Simulation summary

CuO$_3$ScSeSr$_2$ in P4/nmm by r²SCAN → bulk modulus 92 GPa
Nb$_2$Se$_4$Sr in Pbcm, start: r²SCAN by G0W0@r2SCAN → least direct gap by G0W0 from r2SCAN 1.20 eV, excess of the least direct gap over the band gap by G0W0 from r2SCAN 0.19 eV
BiO$_5$Re in P-1, scheme: MBD-FI, parts: layers by HSE06 without dispersion (on r2SCAN+rVV10's structures) → exfoliation energy in HSE06 without a dispersion term -0.9 meV/Å²
Ti3B2N2 in R-3m by r²SCAN → net moment 0.00 μB/atom